Calculated properties

| Crystal | Space group | Case | Functional | Remark | Result |
|---|---|---|---|---|---|
| tetragonal tungsten disilicide (WSi2) | I4/mmm, no. 139 | point defect B_i | DFT (r2SCAN) | not checked against measurements; may not be converged with the cell's size | ΔE_f relative to the most stable B site (Si-rich limit set by E_f = 0 for a native defect) 0.83 eV |
| cubic ruthenium monosilicide (RuSi) | Pm-3m, no. 221 | V_Ru–B_i complex | RPBE | not checked against measurements | ΔE_f relative to the most stable B site (Ru-rich limit set by E_f = 0 for a native defect) 2.23 eV; ΔE_f relative to the most stable B site (Si-rich limit set by E_f = 0 for a native defect) 0.00 eV; formation energy above that of the most favorable B site, for chemical potentials at the middle of their allowed range 0.99 eV |